Relaxed structures from a DFT study of an ordered alloy with Mg on 1 of 8 In sites in InP (F-43m); neutral In7MgP8 cell of symmetry F-43m, in tension along [111]

They can include metastable forms, forms that only their symmetry keeps from distorting, and reference structures, such as a clean host or a free molecule. Many lattices were held, and may come from another functional.

The crystal with its guest (In7MgP8), relaxed in r2SCAN with its tensile strain held at 1% and its other strains free:
{"group": "R3m", "cell": {"a": 8.306, "c": 20.611}, "sites": [["In", "3a", 0, 0, 0.4997], ["In", "9b", 0.0048, 0.5024, 0.4984], ["In", "9b", 0.169, 0.338, 0.3341], ["Mg", "3a", 0, 0, 0.9992], ["P", "3a", 0, 0, 0.3751], ["P", "3a", 0, 0, 0.8768], ["P", "9b", 0.0014, 0.5007, 0.8756], ["P", "9b", 0.169, 0.338, 0.7083]]}

The crystal with its guest (In7MgP8), relaxed in r2SCAN with its tensile strain held at 2.5% and its other strains free:
{"group": "R3m", "cell": {"a": 8.272, "c": 20.917}, "sites": [["In", "3a", 0, 0, 0.4995], ["In", "9b", 0.0047, 0.5024, 0.4977], ["In", "9b", 0.1689, 0.3378, 0.3337], ["Mg", "3a", 0, 0, 0.998], ["P", "3a", 0, 0, 0.3759], ["P", "3a", 0, 0, 0.8769], ["P", "9b", 0.0016, 0.5008, 0.8762], ["P", "9b", 0.1692, 0.3384, 0.709]]}

The crystal with its guest (In7MgP8), relaxed in r2SCAN with its tensile strain held at 5% and its other strains free:
{"group": "R3m", "cell": {"a": 8.22, "c": 21.427}, "sites": [["In", "3a", 0, 0, 0.5009], ["In", "9b", 0.0043, 0.5021, 0.0002], ["In", "9b", 0.1688, 0.3377, 0.8365], ["Mg", "3a", 0, 0, 0.0038], ["P", "3a", 0, 0, 0.1232], ["P", "3a", 0, 0, 0.623], ["P", "9b", 0.006, 0.503, 0.6234], ["P", "9b", 0.1676, 0.3351, 0.4563]]}

The crystal with its guest (In7MgP8), relaxed in r2SCAN with its tensile strain held at 7.5% and its other strains free:
{"group": "R3m", "cell": {"a": 8.177, "c": 21.937}, "sites": [["In", "3a", 0, 0, 0.501], ["In", "9b", 0.0041, 0.502, 0.0004], ["In", "9b", 0.1686, 0.3371, 0.8372], ["Mg", "3a", 0, 0, 0.0053], ["P", "3a", 0, 0, 0.1235], ["P", "3a", 0, 0, 0.6221], ["P", "9b", 0.0071, 0.5036, 0.6228], ["P", "9b", 0.1677, 0.3354, 0.4557]]}

The crystal with its guest (In7MgP8), relaxed in r2SCAN with its tensile strain held at 10% and its other strains free:
{"group": "R3m", "cell": {"a": 8.143, "c": 22.448}, "sites": [["In", "3a", 0, 0, 0.499], ["In", "9b", 0.0032, 0.5016, 0.4957], ["In", "9b", 0.1687, 0.3374, 0.333], ["Mg", "3a", 0, 0, 0.9937], ["P", "3a", 0, 0, 0.3785], ["P", "3a", 0, 0, 0.876], ["P", "9b", 0.0023, 0.5012, 0.878], ["P", "9b", 0.1708, 0.3415, 0.711]]}

The crystal with its guest (In7MgP8), relaxed in r2SCAN with its tensile strain held at 12.5% and its other strains free:
{"group": "R3m", "cell": {"a": 8.119, "c": 22.958}, "sites": [["In", "3a", 0, 0, 0.5008], ["In", "9b", 0.004, 0.502, 0], ["In", "9b", 0.168, 0.3361, 0.8381], ["Mg", "3a", 0, 0, 0.007], ["P", "3a", 0, 0, 0.1246], ["P", "3a", 0, 0, 0.6212], ["P", "9b", 0.0091, 0.5046, 0.6221], ["P", "9b", 0.168, 0.336, 0.4553]]}

The crystal with its guest (In7MgP8), relaxed in r2SCAN with its tensile strain held at 15% and its other strains free:
{"group": "R3m", "cell": {"a": 8.102, "c": 23.468}, "sites": [["In", "3a", 0, 0, 0.5001], ["In", "9b", 0.0039, 0.5019, 0.999], ["In", "9b", 0.1677, 0.3353, 0.8384], ["Mg", "3a", 0, 0, 0.0076], ["P", "3a", 0, 0, 0.1256], ["P", "3a", 0, 0, 0.6208], ["P", "9b", 0.0104, 0.5052, 0.6221], ["P", "9b", 0.1683, 0.3366, 0.4557]]}

The crystal with its guest (In7MgP8), relaxed in r2SCAN with its tensile strain held at 17.5% and its other strains free:
{"group": "R3m", "cell": {"a": 8.1, "c": 23.978}, "sites": [["In", "3a", 0, 0, 0.4995], ["In", "9b", 0.0043, 0.5022, 0.9963], ["In", "9b", 0.167, 0.3339, 0.8389], ["Mg", "3a", 0, 0, 0.0086], ["P", "3a", 0, 0, 0.1274], ["P", "3a", 0, 0, 0.6209], ["P", "9b", 0.0131, 0.5065, 0.6224], ["P", "9b", 0.1686, 0.3372, 0.457]]}

The crystal with its guest (In7MgP8), relaxed in r2SCAN with its tensile strain held at 20% and its other strains free:
{"group": "R3m", "cell": {"a": 8.136, "c": 24.488}, "sites": [["In", "3a", 0, 0, 0.5055], ["In", "9b", 0.006, 0.503, 0.5091], ["In", "9b", 0.0106, 0.5053, 0.9805], ["Mg", "3a", 0, 0, 0.0151], ["P", "3a", 0, 0, 0.1333], ["P", "3a", 0, 0, 0.6176], ["P", "9b", 0.0273, 0.5137, 0.6224], ["P", "9b", 0.1673, 0.3347, 0.4642]]}

The crystal with its guest (In7MgP8), relaxed in r2SCAN with its tensile strain held at 18.75% and its other strains free:
{"group": "R3m", "cell": {"a": 8.11, "c": 24.233}, "sites": [["In", "3a", 0, 0, 0.5015], ["In", "9b", 0.0017, 0.5009, 0.507], ["In", "9b", 0.0063, 0.5032, 0.9907], ["Mg", "3a", 0, 0, 0.0109], ["P", "3a", 0, 0, 0.1296], ["P", "3a", 0, 0, 0.6193], ["P", "9b", 0.0186, 0.5093, 0.6223], ["P", "9b", 0.1683, 0.3365, 0.4596]]}

The crystal with its guest (In7MgP8), relaxed in r2SCAN with its tensile strain held at 18.12% and its other strains free:
{"group": "R3m", "cell": {"a": 8.102, "c": 24.105}, "sites": [["In", "3a", 0, 0, 0.5004], ["In", "9b", 0.1667, 0.3334, 0.8274], ["In", "9b", 0.169, 0.338, 0.3385], ["Mg", "3a", 0, 0, 0.9909], ["P", "3a", 0, 0, 0.3795], ["P", "3a", 0, 0, 0.872], ["P", "9b", 0.0039, 0.502, 0.8756], ["P", "9b", 0.1739, 0.3478, 0.7109]]}

The crystal with its guest (In7MgP8), relaxed in r2SCAN with its tensile strain held at 16.56% and its other strains free:
{"group": "R3m", "cell": {"a": 8.098, "c": 23.786}, "sites": [["In", "3a", 0, 0, 0.5], ["In", "9b", 0.001, 0.5005, 0.4945], ["In", "9b", 0.1688, 0.3376, 0.3362], ["Mg", "3a", 0, 0, 0.9915], ["P", "3a", 0, 0, 0.3793], ["P", "3a", 0, 0, 0.8733], ["P", "9b", 0.0034, 0.5017, 0.8768], ["P", "9b", 0.1728, 0.3457, 0.7111]]}

The crystal with its guest (In7MgP8), relaxed in PBEsol with its tensile strain held at 1% and its other strains free:
{"group": "R3m", "cell": {"a": 8.269, "c": 20.521}, "sites": [["In", "3a", 0, 0, 0.5003], ["In", "9b", 0.0046, 0.5023, 0.9992], ["In", "9b", 0.169, 0.338, 0.835], ["Mg", "3a", 0, 0, 0.0008], ["P", "3a", 0, 0, 0.1234], ["P", "3a", 0, 0, 0.625], ["P", "9b", 0.0045, 0.5022, 0.625], ["P", "9b", 0.1674, 0.3349, 0.4577]]}

The crystal with its guest (In7MgP8), relaxed in PBEsol with its tensile strain held at 2.5% and its other strains free:
{"group": "R3m", "cell": {"a": 8.233, "c": 20.826}, "sites": [["In", "3a", 0, 0, 0.5005], ["In", "9b", 0.0045, 0.5022, 0.9997], ["In", "9b", 0.1689, 0.3378, 0.8356], ["Mg", "3a", 0, 0, 0.0023], ["P", "3a", 0, 0, 0.1234], ["P", "3a", 0, 0, 0.6241], ["P", "9b", 0.0051, 0.5026, 0.6243], ["P", "9b", 0.1675, 0.335, 0.457]]}

The crystal with its guest (In7MgP8), relaxed in PBEsol with its tensile strain held at 5% and its other strains free:
{"group": "R3m", "cell": {"a": 8.178, "c": 21.334}, "sites": [["In", "3a", 0, 0, 0.4992], ["In", "9b", 0.0039, 0.502, 0.4968], ["In", "9b", 0.1688, 0.3376, 0.3331], ["Mg", "3a", 0, 0, 0.9956], ["P", "3a", 0, 0, 0.3772], ["P", "3a", 0, 0, 0.8764], ["P", "9b", 0.002, 0.501, 0.8773], ["P", "9b", 0.1699, 0.3397, 0.71]]}

The crystal with its guest (In7MgP8), relaxed in PBEsol with its tensile strain held at 7.5% and its other strains free:
{"group": "R3m", "cell": {"a": 8.131, "c": 21.842}, "sites": [["In", "3a", 0, 0, 0.5009], ["In", "9b", 0.0041, 0.502, 0.0004], ["In", "9b", 0.1683, 0.3367, 0.8373], ["Mg", "3a", 0, 0, 0.0061], ["P", "3a", 0, 0, 0.124], ["P", "3a", 0, 0, 0.6218], ["P", "9b", 0.0078, 0.5039, 0.6226], ["P", "9b", 0.1678, 0.3357, 0.4554]]}

The crystal with its guest (In7MgP8), relaxed in PBEsol with its tensile strain held at 10% and its other strains free:
{"group": "R3m", "cell": {"a": 8.091, "c": 22.35}, "sites": [["In", "3a", 0, 0, 0.4992], ["In", "9b", 0.0024, 0.5012, 0.4954], ["In", "9b", 0.1687, 0.3373, 0.333], ["Mg", "3a", 0, 0, 0.9925], ["P", "3a", 0, 0, 0.379], ["P", "3a", 0, 0, 0.8754], ["P", "9b", 0.0028, 0.5014, 0.8785], ["P", "9b", 0.1713, 0.3427, 0.7112]]}

The crystal with its guest (In7MgP8), relaxed in PBEsol with its tensile strain held at 12.5% and its other strains free:
{"group": "R3m", "cell": {"a": 8.065, "c": 22.857}, "sites": [["In", "3a", 0, 0, 0.5008], ["In", "9b", 0.0043, 0.5021, 0], ["In", "9b", 0.1675, 0.335, 0.8383], ["Mg", "3a", 0, 0, 0.0086], ["P", "3a", 0, 0, 0.1254], ["P", "3a", 0, 0, 0.6207], ["P", "9b", 0.0109, 0.5055, 0.6219], ["P", "9b", 0.1682, 0.3363, 0.4548]]}

The crystal with its guest (In7MgP8), relaxed in PBEsol with its tensile strain held at 15% and its other strains free:
{"group": "R3m", "cell": {"a": 8.047, "c": 23.365}, "sites": [["In", "3a", 0, 0, 0.4996], ["In", "9b", 0.0008, 0.5004, 0.4947], ["In", "9b", 0.1689, 0.3378, 0.3342], ["Mg", "3a", 0, 0, 0.9905], ["P", "3a", 0, 0, 0.3797], ["P", "3a", 0, 0, 0.8738], ["P", "9b", 0.0033, 0.5016, 0.8784], ["P", "9b", 0.173, 0.3459, 0.7115]]}

The crystal with its guest (In7MgP8), relaxed in PBEsol with its tensile strain held at 20% and its other strains free:
{"group": "R3m", "cell": {"a": 8.065, "c": 24.381}, "sites": [["In", "3a", 0, 0, 0.495], ["In", "9b", 0.1705, 0.3409, 0.8238], ["In", "9b", 0.1723, 0.3446, 0.3526], ["Mg", "3a", 0, 0, 0.981], ["P", "3a", 0, 0, 0.3838], ["P", "3a", 0, 0, 0.8657], ["P", "9b", 0.0021, 0.501, 0.8706], ["P", "9b", 0.1829, 0.3659, 0.7112]]}

The crystal with its guest (In7MgP8), relaxed in PBEsol with its tensile strain held at 18.75% and its other strains free:
{"group": "R3m", "cell": {"a": 8.04, "c": 24.127}, "sites": [["In", "3a", 0, 0, 0.4989], ["In", "9b", 0.168, 0.336, 0.8262], ["In", "9b", 0.1697, 0.3395, 0.3412], ["Mg", "3a", 0, 0, 0.9866], ["P", "3a", 0, 0, 0.3815], ["P", "3a", 0, 0, 0.8701], ["P", "9b", 0.0039, 0.5019, 0.8754], ["P", "9b", 0.1773, 0.3546, 0.7115]]}

The crystal with its guest (In7MgP8), relaxed in PBEsol with its tensile strain held at 18.12% and its other strains free:
{"group": "R3m", "cell": {"a": 8.035, "c": 23.999}, "sites": [["In", "3a", 0, 0, 0.4997], ["In", "9b", 0.0013, 0.5006, 0.5065], ["In", "9b", 0.0049, 0.5024, 0.9952], ["Mg", "3a", 0, 0, 0.0117], ["P", "3a", 0, 0, 0.1287], ["P", "3a", 0, 0, 0.6192], ["P", "9b", 0.0176, 0.5088, 0.6219], ["P", "9b", 0.1689, 0.3378, 0.4566]]}

The crystal with its guest (In7MgP8), relaxed in PBEsol with its tensile strain held at 17.5% and its other strains free:
{"group": "R3m", "cell": {"a": 8.034, "c": 23.873}, "sites": [["In", "3a", 0, 0, 0.5005], ["In", "9b", 0.0009, 0.5005, 0.5061], ["In", "9b", 0.0051, 0.5025, 0.9961], ["Mg", "3a", 0, 0, 0.0114], ["P", "3a", 0, 0, 0.128], ["P", "3a", 0, 0, 0.6195], ["P", "9b", 0.0167, 0.5083, 0.6218], ["P", "9b", 0.1685, 0.337, 0.4562]]}

The crystal with its guest (In7MgP8), relaxed in PBEsol with its tensile strain held at 16.9% and its other strains free:
{"group": "R3m", "cell": {"a": 8.034, "c": 23.751}, "sites": [["In", "3a", 0, 0, 0.5005], ["In", "9b", 0.0004, 0.5002, 0.5058], ["In", "9b", 0.0048, 0.5024, 0.9972], ["Mg", "3a", 0, 0, 0.0109], ["P", "3a", 0, 0, 0.1275], ["P", "3a", 0, 0, 0.6198], ["P", "9b", 0.0154, 0.5077, 0.6218], ["P", "9b", 0.1684, 0.3369, 0.4557]]}

The crystal with its guest (In7MgP8), relaxed in RPBE with its tensile strain held at 1% and its other strains free:
{"group": "R3m", "cell": {"a": 8.462, "c": 20.992}, "sites": [["In", "3a", 0, 0, 0.5002], ["In", "9b", 0.0049, 0.5024, 0.9991], ["In", "9b", 0.1692, 0.3383, 0.835], ["Mg", "3a", 0, 0, 0.0007], ["P", "3a", 0, 0, 0.1232], ["P", "3a", 0, 0, 0.625], ["P", "9b", 0.005, 0.5025, 0.6251], ["P", "9b", 0.1673, 0.3347, 0.4578]]}

The crystal with its guest (In7MgP8), relaxed in RPBE with its tensile strain held at 2.5% and its other strains free:
{"group": "R3m", "cell": {"a": 8.432, "c": 21.304}, "sites": [["In", "3a", 0, 0, 0.4995], ["In", "9b", 0.0049, 0.5025, 0.4978], ["In", "9b", 0.169, 0.338, 0.3338], ["Mg", "3a", 0, 0, 0.9981], ["P", "3a", 0, 0, 0.3758], ["P", "3a", 0, 0, 0.8769], ["P", "9b", 0.0015, 0.5007, 0.8761], ["P", "9b", 0.1693, 0.3387, 0.7088]]}

The crystal with its guest (In7MgP8), relaxed in RPBE with its tensile strain held at 5% and its other strains free:
{"group": "R3m", "cell": {"a": 8.384, "c": 21.823}, "sites": [["In", "3a", 0, 0, 0.4994], ["In", "9b", 0.0047, 0.5023, 0.497], ["In", "9b", 0.1688, 0.3377, 0.3333], ["Mg", "3a", 0, 0, 0.9965], ["P", "3a", 0, 0, 0.3768], ["P", "3a", 0, 0, 0.8769], ["P", "9b", 0.0017, 0.5009, 0.8768], ["P", "9b", 0.1697, 0.3394, 0.7097]]}

The crystal with its guest (In7MgP8), relaxed in RPBE with its tensile strain held at 7.5% and its other strains free:
{"group": "R3m", "cell": {"a": 8.342, "c": 22.343}, "sites": [["In", "3a", 0, 0, 0.4993], ["In", "9b", 0.0042, 0.5021, 0.4963], ["In", "9b", 0.1687, 0.3374, 0.3332], ["Mg", "3a", 0, 0, 0.9952], ["P", "3a", 0, 0, 0.3776], ["P", "3a", 0, 0, 0.8765], ["P", "9b", 0.002, 0.501, 0.8773], ["P", "9b", 0.1702, 0.3404, 0.7103]]}

The crystal with its guest (In7MgP8), relaxed in RPBE with its tensile strain held at 10% and its other strains free:
{"group": "R3m", "cell": {"a": 8.312, "c": 22.862}, "sites": [["In", "3a", 0, 0, 0.4994], ["In", "9b", 0.0035, 0.5018, 0.4959], ["In", "9b", 0.1687, 0.3374, 0.3334], ["Mg", "3a", 0, 0, 0.9943], ["P", "3a", 0, 0, 0.378], ["P", "3a", 0, 0, 0.8759], ["P", "9b", 0.0023, 0.5012, 0.8775], ["P", "9b", 0.1708, 0.3416, 0.7106]]}

The crystal with its guest (In7MgP8), relaxed in RPBE with its tensile strain held at 12.5% and its other strains free:
{"group": "R3m", "cell": {"a": 8.293, "c": 23.382}, "sites": [["In", "3a", 0, 0, 0.4997], ["In", "9b", 0.0029, 0.5015, 0.4956], ["In", "9b", 0.1687, 0.3374, 0.334], ["Mg", "3a", 0, 0, 0.9937], ["P", "3a", 0, 0, 0.3784], ["P", "3a", 0, 0, 0.8753], ["P", "9b", 0.0027, 0.5013, 0.8774], ["P", "9b", 0.1714, 0.3427, 0.7107]]}

The crystal with its guest (In7MgP8), relaxed in RPBE with its tensile strain held at 17.5% and its other strains free:
{"group": "R3m", "cell": {"a": 8.296, "c": 24.421}, "sites": [["In", "3a", 0, 0, 0.4972], ["In", "9b", 0.1678, 0.3356, 0.8265], ["In", "9b", 0.1705, 0.341, 0.345], ["Mg", "3a", 0, 0, 0.9894], ["P", "3a", 0, 0, 0.3799], ["P", "3a", 0, 0, 0.8704], ["P", "9b", 0.0019, 0.501, 0.8723], ["P", "9b", 0.1763, 0.3527, 0.7105]]}

The crystal with its guest (In7MgP8), relaxed in RPBE with its tensile strain held at 16.25% and its other strains free:
{"group": "R3m", "cell": {"a": 8.286, "c": 24.161}, "sites": [["In", "3a", 0, 0, 0.4998], ["In", "9b", 0.005, 0.5025, 0.9952], ["In", "9b", 0.1671, 0.3342, 0.8385], ["Mg", "3a", 0, 0, 0.0079], ["P", "3a", 0, 0, 0.1271], ["P", "3a", 0, 0, 0.6216], ["P", "9b", 0.0132, 0.5066, 0.6229], ["P", "9b", 0.1682, 0.3364, 0.458]]}

The crystal with its guest (In7MgP8), relaxed in RPBE with its tensile strain held at 15% and its other strains free:
{"group": "R3m", "cell": {"a": 8.287, "c": 23.902}, "sites": [["In", "3a", 0, 0, 0.5], ["In", "9b", 0.0046, 0.5023, 0.9969], ["In", "9b", 0.1674, 0.3349, 0.8382], ["Mg", "3a", 0, 0, 0.0075], ["P", "3a", 0, 0, 0.1262], ["P", "3a", 0, 0, 0.6216], ["P", "9b", 0.0116, 0.5058, 0.6228], ["P", "9b", 0.1681, 0.3362, 0.457]]}
